Calculated properties

Crystal	Symmetry	System	Theory	Remark	Result
Fe₃AlSiGe	P4/mmm, #123	1/1 SL	MS2	-	density of states within about 0.4 eV of the Fermi level 0.463 states/eV per atom
PdAu	Fd3̄m, #227	2/2 SL	TPSS	-	density of states within about 0.4 eV of the Fermi level 0.705 states/eV per atom
Nb₄Se₃S₃	Pm, #6	1/1 SL	LDA	doubtful: the cell's symmetry or starting geometry may have kept it from a lower structure	density of states within about 0.4 eV of the Fermi level 0.499 states/eV per atom
rock-salt HgS	Fm-3m	-	r2SCAN+SOC	-	density of states within about 0.4 eV of the Fermi level 0.394 states/eV per atom
HfTiWAl₂Ga	P2/m, #10	2/2 SL	PBEsol	-	density of states within about 0.4 eV of the Fermi level 0.662 states/eV per atom; shear modulus (Hill average) 95.53 GPa; Young's modulus (Hill average) 236.5 GPa; Poisson's ratio (Hill average) 0.238; longitudinal speed of sound in a polycrystal 5.558 km/s; transverse speed of sound in a polycrystal 3.260 km/s
Zr₂HfTiSi₄	Pm, #6	1/1 SL	WC	-	density of states within about 0.4 eV of the Fermi level 0.347 states/eV per atom
BaCaAu₆Ga₂	P4mm, #99	1/1 SL	OFR2	-	density of states within about 0.4 eV of the Fermi level 0.412 states/eV per atom
Ni₃Sn	P6₃/mmc, #194	-	r²SCAN	doubtful: the average over energy may be far from the value at the Fermi level itself, and can even change the other way	density of states within about 0.4 eV of the Fermi level 0.787 states/eV per atom